| Compound | Symmetry | System | Method | D(E) averaged from about 0.4 eV below to about 0.4 eV above EF [states/eV per atom] |
|---|---|---|---|---|
| Mo₃SnS₆Se₂ | P3m1, no. 156 | P at the S position (P_S) (site 2 of 6), 1 out of 18 | r²SCAN+rVV10 | 0.114 |
| ZrTi₃C₃N | R3m, no. 160 | neutral Ti vacancy (V_Ti) (site 3 of 3), simulation box of 32 atoms | revTPSS | 0.213 |